KGe2TaO7 (P-31c), ion: H, by: interstitial, directions: 3 by a learned potential (on structures that it relaxed and DFT didn't) => migration barrier for interstitial H in all three directions, by a learned potential 1.420 eV